Calculated properties

M'-type GdTaO₄ (001), O-terminated, with O and GdTa beneath by r2SCAN => outward shift δz of outer O atoms with respect to mid-slab -0.21 Å
B2 CoAl (110), CoAl-terminated, with CoAl beneath by r2SCAN => vacuum work function 4.99 eV
FeCo7 (Fm-3m), neutral Co vacancy, site 24d at 0 0.25 0.25, Co-rich by r2SCAN => defect formation energy 1.83 eV
Sr₂YInS₅ (100) (Cmc2₁), Sr₂YInS₅-terminated, with Sr₂YInS₅ beneath, from the bulk band edges by HSE06 => electron affinity χ 2.83 eV
Bi₂Fe₄O₉ (100) (Pbam), Bi-terminated, with FeO beneath by r2SCAN+U => outward shift δz of outer Bi atoms with respect to mid-slab -0.04 Å
C (Fd-3m), Be on C's site next to a vacancy of C by HSE06 (remark: Be_C–v_C(-3) may not be converged; shallow levels aren't counted) => lowest charge at which the defect is stable -3 e
ordered Ga₀.₅Al₁.₅O₃ (P1̄), Mg_Al, crystallographic site 2i, (x, y, z) = (0.32, 0.08, 0.68) by HSE06 (remark: further charges may be stable) => trap level E_t − E_v (−1/0) 0.69 eV, trap depth E_c − E_t (−1/0) 5.11 eV
YPS4 (I41/acd), Ca on Y's site, site 8a at 0 0.25 0.38 by HSE06 (remark: further charges may be stable) => trap level E_t − E_v (−1/+1) 0.36 eV, trap depth E_c − E_t (−1/+1) 2.85 eV
orthorhombic La₂Ti₂O₇ (Cmc2₁), V_O×, Wyckoff position 4a at (0, 0.38, 0.81), O-rich limit by r2SCAN => defect formation energy 5.65 eV
MoO₃ (Pna2₁), self-trapped electron by r2SCAN (remark: no self-trapped carrier was found) => self-trapping energy 0.00 eV
GeS (P6₃mc) by r2SCAN+rVV10 => layer strain upon isolation from the bulk -1.3 %, d_interlayer (bulk) 4.46 Å, closest atomic contact between neighboring layers 3.71 Å
LuMoO4 (C2/c), (010) surface, ending in 2 O over Lu, from the bulk band edges by r2SCAN+U => electron affinity χ 4.90 eV